Relaxed structures from a DFT study of Tc on In's site in InP (F-43m)

They can include metastable forms and reference structures, such as a clean host or a free molecule. Learned potentials proposed many of the starting structures, and made any amorphous part.

A periodic cell (In127P128Tc, charge +2, net moment 2 μB), relaxed in DD-r2SCAN (10.3% exact exchange):
256
Lattice="-11.784 11.784 11.784 11.784 -11.784 11.784 11.784 11.784 -11.784" pbc="T T T"
In 11.741 8.843 -8.844
In 8.843 11.742 -8.843
P 7.362 7.363 -7.363
P 13.256 7.395 -7.395
P 10.316 10.316 -7.353
P 7.394 13.256 -7.395
In 5.886 5.886 -5.887
In 11.778 5.905 -5.905
In 8.827 8.828 -5.88
In 5.905 11.779 -5.905
P 7.358 4.415 -4.415
P 13.256 4.432 -4.432
P 4.414 7.359 -4.415
P 10.311 7.365 -4.418
P 7.365 10.312 -4.418
P 4.431 13.257 -4.432
In 11.783 2.954 -2.954
In 17.663 2.956 -2.956
In 2.954 11.784 -2.954
In 2.956 17.664 -2.957
In 5.894 2.94 -2.94
In 2.939 5.895 -2.94
In 8.834 5.888 -2.944
In 14.727 5.896 -2.949
In 5.887 8.835 -2.944
In 11.782 8.836 -2.937
In 8.835 11.782 -2.937
In 5.895 14.728 -2.949
P 7.374 1.474 -1.474
P 13.252 1.477 -1.477
P 19.137 1.468 -1.468
P 4.388 4.389 -1.472
P 10.312 4.421 -1.475
P 16.201 4.418 -1.472
P 1.474 7.374 -1.474
P 7.351 7.352 -1.473
P 13.258 7.363 -1.471
P 4.42 10.313 -1.475
P 10.306 10.307 -1.469
P 1.476 13.252 -1.477
P 7.362 13.259 -1.471
P 4.418 16.202 -1.472
P 1.467 19.137 -1.468
P 1.332 1.333 -1.333
Tc -0.001 0 0
In 5.919 0 0
In 11.783 0 0
In 17.647 0 0
In 2.94 2.94 0.042
In 8.847 2.948 0.002
In 14.72 2.948 -0.002
In -0.001 5.92 0
In 5.878 5.879 0.005
In 11.783 5.892 0
In 2.947 8.847 0.002
In 8.829 8.83 0
In -0.001 11.784 0
In 5.891 11.784 0
In 2.947 14.721 -0.002
In -0.001 17.648 0
P 1.332 -1.333 1.333
P -1.334 1.333 1.333
P 7.374 -1.474 1.474
P 13.252 -1.477 1.477
P 19.137 -1.468 1.468
P 4.43 1.468 1.468
P 10.315 1.477 1.477
P 16.193 1.474 1.474
P 1.467 4.43 1.468
P 7.366 4.418 1.472
P 13.254 4.421 1.475
P -1.475 7.374 1.474
P 4.418 7.366 1.472
P 10.308 7.363 1.471
P 1.476 10.315 1.477
P 7.362 10.309 1.471
P -1.478 13.252 1.477
P 4.42 13.255 1.475
P 1.474 16.193 1.474
P -1.468 19.137 1.468
In 5.894 -2.94 2.94
In 2.94 0.042 2.94
In 8.847 0.002 2.948
In 14.72 -0.002 2.948
In 0.042 2.94 2.94
In 17.673 2.94 2.94
In -2.94 5.895 2.94
In 8.839 5.896 2.949
In 14.732 5.888 2.944
In 0.001 8.847 2.948
In 5.895 8.84 2.949
In 11.785 8.836 2.937
In 8.835 11.786 2.937
In -0.002 14.721 2.948
In 5.887 14.733 2.944
In 2.939 17.673 2.94
In 11.783 -2.954 2.954
In 17.663 -2.956 2.956
In 5.903 2.956 2.956
In 11.783 2.954 2.954
In 2.956 5.904 2.956
In -2.955 11.784 2.954
In 2.954 11.784 2.954
In -2.957 17.664 2.956
P 7.358 -4.415 4.415
P 13.256 -4.432 4.432
P 4.388 -1.472 4.389
P 10.312 -1.475 4.421
P 16.201 -1.472 4.418
P 1.467 1.468 4.43
P 7.366 1.472 4.418
P 13.254 1.475 4.421
P -1.473 4.389 4.389
P 4.421 4.421 4.421
P 10.31 4.432 4.432
P 16.208 4.415 4.415
P -4.416 7.359 4.415
P 1.471 7.366 4.418
P 7.368 7.369 4.425
P 13.255 7.365 4.418
P -1.476 10.313 4.421
P 4.431 10.311 4.432
P 10.309 10.31 4.409
P -4.433 13.257 4.432
P 1.475 13.255 4.421
P 7.365 13.256 4.418
P -1.473 16.202 4.418
P 4.414 16.209 4.415
In 5.886 -5.887 5.886
In 11.778 -5.905 5.905
In 2.939 -2.94 5.895
In 8.834 -2.944 5.888
In 14.727 -2.949 5.896
In -0.001 0 5.92
In 5.878 0.005 5.879
In 11.783 0 5.892
In -2.94 2.94 5.894
In 8.839 2.949 5.896
In 14.732 2.944 5.888
In 2.956 2.956 5.904
In -5.887 5.886 5.886
In 0.004 5.879 5.879
In 5.897 5.897 5.897
In 11.788 5.905 5.905
In -2.945 8.835 5.888
In 2.948 8.84 5.896
In 8.844 8.844 5.889
In -5.906 11.779 5.905
In -0.001 11.784 5.892
In 5.905 11.789 5.905
In -2.95 14.728 5.896
In 2.943 14.733 5.888
P 7.362 -7.363 7.363
P 13.256 -7.395 7.395
P 4.414 -4.415 7.359
P 10.311 -4.418 7.365
P 1.474 -1.474 7.374
P 7.351 -1.473 7.352
P 13.258 -1.471 7.363
P -1.475 1.474 7.374
P 4.418 1.472 7.366
P 10.308 1.471 7.363
P -4.416 4.415 7.359
P 1.471 4.418 7.366
P 7.368 4.425 7.369
P 13.255 4.418 7.365
P -7.363 7.363 7.363
P -1.474 7.352 7.352
P 4.424 7.369 7.369
P 10.311 7.395 7.395
P -4.418 10.312 7.365
P 1.47 10.309 7.363
P 7.394 10.312 7.395
P -7.396 13.256 7.395
P -1.471 13.259 7.363
P 4.417 13.256 7.365
In 11.741 -8.843 8.843
In 8.827 -5.88 8.828
In 5.887 -2.944 8.835
In 11.782 -2.937 8.836
In 2.947 0.002 8.847
In 8.829 0 8.83
In 0.001 2.948 8.847
In 5.895 2.949 8.84
In 11.785 2.937 8.836
In -2.945 5.888 8.835
In 2.948 5.896 8.84
In 8.844 5.889 8.844
In -5.881 8.828 8.827
In -0.001 8.83 8.83
In 5.889 8.844 8.844
In 11.826 8.843 8.843
In -8.844 11.741 8.843
In -2.937 11.782 8.836
In 2.936 11.786 8.836
In 8.843 11.826 8.843
P 10.316 -7.354 10.316
P 7.365 -4.418 10.312
P 4.42 -1.475 10.313
P 10.306 -1.469 10.307
P 1.476 1.477 10.315
P 7.362 1.471 10.309
P -1.476 4.421 10.313
P 4.431 4.432 10.311
P 10.309 4.409 10.31
P -4.418 7.365 10.312
P 1.47 7.363 10.309
P 7.394 7.395 10.312
P -7.354 10.316 10.316
P -1.469 10.307 10.307
P 4.409 10.31 10.31
P 10.45 10.451 10.451
In 8.843 -8.843 11.742
In -8.844 8.843 11.741
In 5.905 -5.905 11.779
In 2.954 -2.954 11.784
In 8.835 -2.937 11.782
In -0.001 0 11.784
In 5.891 0 11.784
In 8.835 2.937 11.786
In -2.955 2.954 11.784
In 2.954 2.954 11.784
In -5.906 5.905 11.779
In -0.001 5.892 11.784
In 5.905 5.905 11.789
In -2.937 8.836 11.782
In 2.936 8.836 11.786
In 8.843 8.843 11.826
P 7.394 -7.395 13.256
P 4.431 -4.432 13.257
P 1.476 -1.477 13.252
P 7.362 -1.471 13.259
P -1.478 1.477 13.252
P 4.42 1.475 13.255
P -4.433 4.432 13.257
P 1.475 4.421 13.255
P 7.365 4.418 13.256
P -7.396 7.395 13.256
P -1.471 7.363 13.259
P 4.417 7.365 13.256
In 5.895 -2.949 14.728
In 2.947 -0.002 14.721
In -0.002 2.948 14.721
In 5.887 2.944 14.733
In -2.95 5.896 14.728
In 2.943 5.888 14.733
P 4.418 -1.472 16.202
P 1.474 1.474 16.193
P -1.473 4.418 16.202
P 4.414 4.415 16.209
In -0.001 0 17.648
In 2.956 -2.956 17.664
In 2.939 2.94 17.673
In -2.957 2.956 17.664
P 1.467 -1.468 19.137
P -1.468 1.468 19.137

A periodic cell (In127P128Tc, charge +1, net moment 1 μB), relaxed in DD-r2SCAN (10.3% exact exchange):
256
Lattice="-11.784 11.784 11.784 11.784 -11.784 11.784 11.784 11.784 -11.784" pbc="T T T"
In 11.755 8.86 -8.86
In 8.865 11.763 -8.862
P 7.364 7.362 -7.362
P 13.255 7.398 -7.398
P 10.314 10.314 -7.358
In 5.888 5.888 -5.888
In 11.781 5.909 -5.909
In 8.833 8.832 -5.886
In 5.906 11.78 -5.907
In 8.84 14.721 -5.896
P 7.358 4.415 -4.415
P 13.255 4.433 -4.433
P 4.414 7.358 -4.414
P 10.311 7.365 -4.418
P 7.365 10.31 -4.419
P 4.43 13.256 -4.431
P 4.419 19.146 -4.422
In 11.784 2.954 -2.954
In 17.673 2.951 -2.951
In 2.953 11.785 -2.953
In 5.889 2.94 -2.94
In 2.942 5.888 -2.937
In 8.835 5.888 -2.945
In 14.729 5.895 -2.949
In 5.889 8.835 -2.945
In 11.783 8.837 -2.941
In 8.836 11.782 -2.941
In 5.894 14.729 -2.949
P 7.369 1.472 -1.472
P 13.253 1.477 -1.477
P 19.146 1.471 -1.471
P 4.391 4.389 -1.466
P 10.311 4.42 -1.474
P 16.202 4.418 -1.474
P 1.474 7.371 -1.473
P 7.353 7.353 -1.472
P 13.258 7.363 -1.472
P 4.42 10.312 -1.475
P 10.307 10.307 -1.47
P 1.476 13.254 -1.477
P 7.363 13.259 -1.472
P 4.418 16.203 -1.473
P 1.468 19.142 -1.47
P 1.344 1.334 -1.334
Tc -0.001 0 0
In 5.9 0 0
In 11.783 0 0
In 17.666 0 0
In 2.918 2.922 0.021
In 8.842 2.946 0.002
In 14.725 2.946 -0.001
In -0.001 5.908 0
In 5.877 5.876 0.004
In 11.783 5.891 0
In 2.947 8.843 0.002
In 8.83 8.83 -0.001
In -0.001 11.784 0
In 5.891 11.784 0
In 2.947 14.725 -0.001
In -0.001 17.66 0
In 2.918 20.646 -0.021
P 1.344 -1.334 1.334
P 22.223 1.334 1.334
P 7.369 -1.472 1.472
P 13.253 -1.477 1.477
P 19.146 -1.471 1.471
P 4.42 1.471 1.471
P 10.314 1.477 1.477
P 16.198 1.472 1.472
P 1.468 4.426 1.47
P 7.365 4.418 1.474
P 13.255 4.42 1.474
P 19.176 4.389 1.466
P -1.475 7.371 1.473
P 4.418 7.365 1.474
P 10.309 7.363 1.472
P 1.476 10.314 1.477
P 7.363 10.309 1.472
P -1.477 13.254 1.477
P 4.42 13.256 1.475
P 1.474 16.197 1.473
P -1.47 19.142 1.47
In 5.889 -2.94 2.94
In 2.918 0.021 2.922
In 8.842 0.001 2.946
In 14.725 -0.002 2.946
In 0.028 2.924 2.924
In 17.678 2.94 2.94
In 8.838 5.895 2.949
In 14.732 5.888 2.945
In 0 8.843 2.947
In 5.894 8.839 2.949
In 11.784 8.837 2.941
In 8.836 11.785 2.941
In -0.001 14.725 2.947
In 5.889 14.733 2.945
In 2.942 17.68 2.937
In 11.784 -2.954 2.954
In 17.673 -2.951 2.951
In 5.894 2.951 2.951
In 11.783 2.954 2.954
In 2.949 5.898 2.952
In -2.954 11.785 2.954
In 2.953 11.783 2.954
In -2.95 17.67 2.952
P 7.358 -4.415 4.415
P 13.255 -4.433 4.433
P 4.391 -1.466 4.389
P 10.311 -1.474 4.42
P 16.202 -1.474 4.418
P 1.468 1.47 4.426
P 7.365 1.474 4.418
P 13.255 1.474 4.42
P 19.176 1.466 4.389
P -1.472 4.386 4.386
P 4.419 4.422 4.422
P 10.311 4.433 4.433
P 16.208 4.415 4.415
P -4.415 7.358 4.415
P 1.472 7.366 4.419
P 7.368 7.369 4.426
P 13.255 7.365 4.418
P -1.475 10.312 4.421
P 4.43 10.312 4.431
P 10.309 10.311 4.413
P -4.431 13.256 4.431
P 1.474 13.256 4.421
P 7.365 13.257 4.419
P -1.473 16.202 4.419
P 4.414 16.21 4.415
In 5.888 -5.888 5.888
In 11.781 -5.91 5.91
In 2.942 -2.937 5.888
In 8.835 -2.945 5.889
In 14.729 -2.949 5.895
In -0.001 0 5.908
In 5.877 0.003 5.876
In 11.783 0 5.892
In 8.838 2.949 5.895
In 14.732 2.945 5.889
In 2.949 2.952 5.898
In -5.889 5.888 5.888
In 0.001 5.874 5.875
In 5.895 5.896 5.896
In 11.785 5.909 5.91
In -2.946 8.835 5.889
In 2.948 8.839 5.896
In 8.84 8.846 5.896
In 14.733 8.832 5.886
In -5.907 11.78 5.908
In -0.001 11.784 5.893
In 5.906 11.787 5.908
In -2.949 14.729 5.896
In 2.945 14.733 5.889
P 7.364 -7.362 7.362
P 13.255 -7.398 7.398
P 4.414 -4.415 7.358
P 10.311 -4.418 7.365
P 1.474 -1.473 7.371
P 7.353 -1.472 7.353
P 13.258 -1.472 7.363
P -1.475 1.473 7.371
P 4.418 1.473 7.365
P 10.309 1.472 7.363
P -4.415 4.414 7.358
P 1.472 4.419 7.366
P 7.368 4.426 7.369
P 13.256 4.418 7.365
P -1.473 7.351 7.351
P 4.424 7.369 7.369
P 10.312 7.398 7.398
P -4.419 10.31 7.366
P 1.471 10.31 7.364
P 7.392 10.318 7.395
P -7.393 13.25 7.395
P -1.473 13.258 7.364
P 4.418 13.258 7.366
In 8.834 -5.886 8.832
In 5.889 -2.945 8.835
In 11.783 -2.941 8.837
In 2.947 0.001 8.843
In 8.83 -0.001 8.831
In 0 2.947 8.843
In 5.894 2.949 8.839
In 11.784 2.941 8.837
In -2.946 5.889 8.835
In 2.948 5.895 8.839
In 8.84 5.896 8.847
In 14.733 5.886 8.832
In -5.89 8.833 8.833
In -0.001 8.83 8.83
In 5.894 8.844 8.844
In -2.942 11.782 8.838
In 2.941 11.785 8.838
In 11.754 -8.86 8.86
In 11.812 8.86 8.86
In 8.865 11.805 8.862
P 10.314 -7.358 10.314
P 7.365 -4.419 10.31
P 4.42 -1.475 10.312
P 10.307 -1.47 10.307
P 1.476 1.477 10.314
P 7.363 1.472 10.309
P -1.475 4.421 10.312
P 4.43 4.431 10.312
P 10.309 4.413 10.311
P -4.419 7.366 10.31
P 1.471 7.364 10.31
P 7.392 7.395 10.318
P -7.364 10.313 10.313
P -1.47 10.307 10.307
P 4.414 10.312 10.312
P 10.439 10.45 10.45
In 8.865 -8.862 11.763
In 5.906 -5.908 11.781
In 2.953 -2.954 11.785
In 8.836 -2.941 11.783
In -0.001 0 11.784
In 5.891 0 11.784
In 8.836 2.941 11.785
In -2.954 2.953 11.785
In 2.953 2.953 11.783
In -5.907 5.907 11.781
In -0.001 5.892 11.784
In 5.906 5.907 11.787
In -2.942 8.838 11.783
In 2.941 8.838 11.786
In 8.865 8.862 11.805
P 4.43 -4.431 13.256
P 1.476 -1.477 13.254
P 7.363 -1.472 13.259
P -1.477 1.477 13.254
P 4.42 1.475 13.256
P -4.431 4.431 13.256
P 1.474 4.421 13.256
P 7.365 4.419 13.258
P -7.393 7.395 13.25
P -1.473 7.364 13.258
P 4.418 7.366 13.258
In 8.84 -5.896 14.721
In 5.894 -2.949 14.729
In 2.947 -0.001 14.725
In -0.001 2.947 14.725
In 5.889 2.945 14.733
In -2.949 5.895 14.729
In 2.945 5.889 14.733
P 4.418 -1.474 16.203
P 1.474 1.473 16.197
P -1.473 4.419 16.202
P 4.414 4.414 16.21
In -0.001 0 17.66
In 2.942 2.937 17.68
In -2.95 2.952 17.67
P 1.468 -1.47 19.142
P -1.47 1.47 19.142
In 2.918 -0.021 20.646

A periodic cell (In127P128Tc), relaxed in DD-r2SCAN (10.3% exact exchange):
256
Lattice="-11.784 11.784 11.784 11.784 -11.784 11.784 11.784 11.784 -11.784" pbc="T T T"
In 11.78 8.879 -8.879
In 8.879 11.78 -8.879
P 7.363 7.363 -7.363
P 13.248 7.394 -7.394
P 10.311 10.312 -7.366
P 7.394 13.249 -7.394
In 5.889 5.89 -5.89
In 11.783 5.909 -5.909
In 8.838 8.838 -5.895
In 5.909 11.783 -5.909
P 7.358 4.415 -4.414
P 13.255 4.43 -4.43
P 4.414 7.358 -4.414
P 10.309 7.365 -4.419
P 7.365 10.31 -4.419
P 4.43 13.255 -4.43
In 11.784 2.953 -2.952
In 2.952 11.785 -2.952
In 5.883 2.941 -2.941
In 17.678 2.946 -2.945
In 2.94 5.884 -2.941
In 8.835 5.89 -2.946
In 14.73 5.894 -2.949
In 5.889 8.835 -2.946
In 11.783 8.838 -2.945
In 8.837 11.784 -2.945
In 5.893 14.731 -2.949
In 2.945 17.679 -2.945
P 7.365 1.472 -1.472
P 13.254 1.476 -1.476
P 19.149 1.472 -1.472
P 4.389 4.39 -1.464
P 10.311 4.42 -1.474
P 16.203 4.418 -1.474
P 1.472 7.366 -1.472
P 7.353 7.354 -1.471
P 13.257 7.364 -1.472
P 4.419 10.311 -1.474
P 10.307 10.308 -1.471
P 1.475 13.255 -1.476
P 7.364 13.258 -1.473
P 4.418 16.204 -1.474
P 1.471 19.15 -1.472
P 1.337 1.338 -1.337
Tc -0.001 0 0
In 5.89 0 0
In 11.783 0 0
In 17.677 0 0
In 2.904 2.905 0.004
In 8.838 2.946 0.001
In 14.729 2.946 0
In -0.001 5.891 0
In 5.874 5.875 0.001
In 11.783 5.892 0
In 2.945 8.839 0
In 8.831 8.831 -0.001
In -0.001 11.784 0
In 5.891 11.784 0
In 2.945 14.729 0
In -0.001 17.677 0
P 1.337 -1.338 1.338
P -1.338 1.337 1.338
P 7.365 -1.472 1.472
P 13.254 -1.476 1.476
P 19.149 -1.472 1.472
P 4.417 1.472 1.472
P 10.312 1.476 1.476
P 16.201 1.472 1.472
P 1.471 4.418 1.472
P 7.364 4.418 1.475
P 13.256 4.42 1.474
P -1.473 7.366 1.472
P 4.418 7.364 1.475
P 10.309 7.364 1.473
P 1.475 10.313 1.476
P 7.364 10.31 1.473
P -1.477 13.255 1.476
P 4.419 13.257 1.474
P 1.472 16.202 1.472
P -1.473 19.15 1.472
In 5.883 -2.941 2.941
In 17.678 -2.946 2.946
In 2.904 0.004 2.905
In 8.838 0 2.946
In 14.729 0 2.946
In 0.003 2.905 2.905
In 5.889 2.946 2.946
In 17.684 2.941 2.941
In -2.941 5.884 2.941
In 2.945 5.889 2.946
In 8.837 5.894 2.949
In 14.732 5.89 2.947
In 0 8.839 2.946
In 5.893 8.837 2.949
In 11.784 8.838 2.946
In 8.837 11.784 2.946
In -0.001 14.729 2.946
In 5.889 14.733 2.947
In -2.946 17.679 2.946
In 2.94 17.684 2.941
In 11.784 -2.953 2.953
In 11.782 2.953 2.953
In -2.953 11.785 2.953
In 2.952 11.783 2.953
P 7.358 -4.415 4.415
P 13.255 -4.43 4.431
P 4.389 -1.465 4.39
P 10.311 -1.474 4.42
P 16.203 -1.474 4.419
P 1.471 1.472 4.418
P 7.364 1.474 4.419
P 13.256 1.474 4.42
P -1.465 4.39 4.39
P 4.42 4.421 4.421
P 10.312 4.43 4.431
P 16.209 4.415 4.415
P -4.415 7.358 4.415
P 1.474 7.364 4.419
P 7.369 7.369 4.426
P 13.258 7.365 4.42
P -1.475 10.311 4.42
P 4.43 10.313 4.431
P 10.311 10.312 4.418
P -4.431 13.255 4.431
P 1.473 13.257 4.42
P 7.365 13.258 4.42
P -1.475 16.204 4.419
P 4.414 16.21 4.415
In 5.889 -5.89 5.89
In 11.783 -5.909 5.909
In 2.94 -2.941 5.884
In 8.835 -2.947 5.89
In 14.73 -2.949 5.894
In -0.001 0 5.891
In 5.874 0.001 5.875
In 11.783 0 5.892
In -2.941 2.941 5.884
In 2.945 2.946 5.889
In 8.837 2.949 5.894
In 14.732 2.947 5.89
In -5.89 5.89 5.89
In 0 5.875 5.875
In 5.893 5.894 5.894
In 11.784 5.909 5.909
In -2.947 8.835 5.89
In 2.948 8.837 5.894
In 8.843 8.843 5.901
In -5.91 11.783 5.909
In -0.001 11.784 5.892
In 5.909 11.785 5.909
In -2.949 14.731 5.894
In 2.946 14.733 5.89
P 7.363 -7.363 7.364
P 13.248 -7.394 7.394
P 4.414 -4.415 7.359
P 10.309 -4.42 7.366
P 1.472 -1.472 7.366
P 7.353 -1.471 7.354
P 13.257 -1.473 7.365
P -1.473 1.472 7.366
P 4.418 1.474 7.365
P 10.309 1.473 7.365
P -4.415 4.415 7.358
P 1.474 4.418 7.365
P 7.369 4.426 7.37
P 13.258 4.42 7.366
P -7.364 7.363 7.364
P -1.472 7.354 7.354
P 4.425 7.369 7.37
P 10.319 7.394 7.394
P -4.42 10.309 7.366
P 1.472 10.31 7.365
P 7.394 10.319 7.394
P -7.395 13.249 7.394
P -1.473 13.258 7.365
P 4.419 13.258 7.366
In 8.838 -5.895 8.839
In 5.889 -2.947 8.835
In 11.783 -2.945 8.838
In 2.945 0 8.839
In 8.831 -0.001 8.832
In 0 2.946 8.839
In 5.893 2.949 8.838
In 11.784 2.945 8.838
In -2.947 5.89 8.835
In 2.948 5.894 8.838
In 8.843 5.9 8.843
In -5.895 8.838 8.839
In -0.002 8.831 8.832
In 5.9 8.843 8.843
In -2.946 11.784 8.838
In 2.945 11.784 8.838
In 11.78 -8.879 8.879
In 11.787 8.879 8.879
In -8.88 11.78 8.879
In 8.879 11.788 8.879
P 10.311 -7.366 10.312
P 7.365 -4.42 10.31
P 4.419 -1.474 10.311
P 10.307 -1.471 10.308
P 1.475 1.476 10.313
P 7.364 1.473 10.31
P -1.475 4.42 10.311
P 4.43 4.43 10.313
P 10.311 4.418 10.312
P -4.42 7.365 10.31
P 1.472 7.364 10.31
P 7.394 7.394 10.32
P -7.366 10.312 10.312
P -1.472 10.308 10.308
P 4.418 10.312 10.312
P 10.446 10.446 10.447
In 8.879 -8.879 11.78
In 5.909 -5.909 11.783
In 2.952 -2.953 11.785
In 8.837 -2.945 11.784
In -0.001 0 11.784
In 5.891 0 11.784
In 8.837 2.945 11.784
In -2.953 2.953 11.785
In 2.952 2.953 11.783
In -5.91 5.909 11.783
In -0.001 5.892 11.784
In 5.909 5.909 11.785
In -2.946 8.838 11.784
In 2.945 8.838 11.784
In -8.88 8.879 11.781
In 8.879 8.879 11.788
P 7.394 -7.394 13.249
P -7.395 7.394 13.249
P 4.43 -4.43 13.255
P 1.475 -1.476 13.255
P 7.364 -1.473 13.258
P -1.477 1.476 13.255
P 4.419 1.474 13.257
P -4.431 4.43 13.255
P 1.473 4.42 13.257
P 7.365 4.42 13.259
P -1.473 7.364 13.258
P 4.419 7.365 13.259
In 5.893 -2.949 14.731
In 2.945 0 14.73
In -0.001 2.946 14.73
In 5.889 2.947 14.733
In -2.949 5.894 14.731
In 2.946 5.89 14.733
P 4.418 -1.474 16.204
P 1.472 1.472 16.202
P -1.475 4.418 16.204
P 4.414 4.415 16.21
In 2.945 -2.946 17.679
In -0.001 0 17.678
In -2.946 2.946 17.679
In 2.94 2.941 17.684
P 1.471 -1.472 19.15
P -1.473 1.472 19.15
